Computed values

[DFT-r2SCAN] ordered TiGe1.5Si0.5 (Pmma), H interstitial (H_i) (remark: in a cell of 24 atoms): binding energy of a single interstitial H atom = -1.05 eV, relaxation volume of one H interstitial = 5.7 Å³
[DFT-r2SCAN] germanium(IV) nitride (I-43d), H interstitial (H_i) (remark: in a cell of 28 atoms, may include the filling of a band): binding energy of a single interstitial H atom = -1.79 eV
[DFT-r2SCAN] ScMg5 (P3m1), H interstitial (H_i): binding energy of a single interstitial H atom = 1.09 eV, relaxation volume of one H interstitial = 1.4 Å³, total magnetic moment of the cell with one extra H atom relative to the pristine cell = 0.49 μ_B
[DFT-r2SCAN] La2InGe2 (P4/mbm), interstitial H: binding energy of a single interstitial H atom = -0.04 eV, relaxation volume of one H interstitial = -1.0 Å³, total magnetic moment of the cell with one extra H atom relative to the pristine cell = 0.00 μ_B
[DFT-r2SCAN] Zr2ZnGa5 (I4/mmm), H interstitial (H_i): binding energy of a single interstitial H atom = -0.72 eV, relaxation volume of one H interstitial = 4.9 Å³, total magnetic moment of the cell with one extra H atom relative to the pristine cell = 0.00 μ_B
[DFT-r2SCAN] Ti7B4C5 (R-3m), H interstitial (H_i) (remark: in a cell of 48 atoms): binding energy of a single interstitial H atom = -0.89 eV, relaxation volume of one H interstitial = 2.6 Å³
[r2SCAN+rVV10] KYTe2 (R-3m), H interstitial (H_i): binding energy of a single interstitial H atom = -1.66 eV, relaxation volume of one H interstitial = 1.3 Å³, total magnetic moment of the cell with one extra H atom relative to the pristine cell = 1 μ_B
[DFT-r2SCAN] KAu4In6 (P-6m2), H interstitial (H_i) (remark: in a cell of 22 atoms): binding energy of a single interstitial H atom = -0.57 eV, relaxation volume of one H interstitial = 7.1 Å³
[DFT-r2SCAN] L12 CoNi3 (Pm-3m), H interstitial (H_i): binding energy of a single interstitial H atom = -0.22 eV, relaxation volume of one H interstitial = 2.4 Å³, total magnetic moment of the cell with one extra H atom relative to the pristine cell = -0.41 μ_B, net moment loss −ΔM on addition of one H atom = 0.41 μ_B
[DFT-r2SCAN] ErScNi (Pnma), H interstitial (H_i) (remark: 4f moments left out): binding energy of a single interstitial H atom = 0.88 eV, relaxation volume of one H interstitial = 2.1 Å³, total magnetic moment of the cell with one extra H atom relative to the pristine cell = 0.00 μ_B
[DFT-r2SCAN] TiTa2B6 (P6/mmm), H interstitial (H_i): binding energy of a single interstitial H atom = -2.50 eV, relaxation volume of one H interstitial = 2.6 Å³, total magnetic moment of the cell with one extra H atom relative to the pristine cell = 0.00 μ_B
[r2SCAN+rVV10] Pd3PtAs8 (P2_1), H interstitial (H_i): binding energy of a single interstitial H atom = -0.93 eV, relaxation volume of one H interstitial = 7.3 Å³, total magnetic moment of the cell with one extra H atom relative to the pristine cell = 0.00 μ_B